Simulation summary

At the LDA level, Ag2Ge4As3P3 (space group No. 1) (remark: doubtful: it includes the strain energy of another functional's geometry) shows an AgGe2P3–AgGe2As3 mixing energy (Cc endmembers as reference) of 13.42 meV/atom.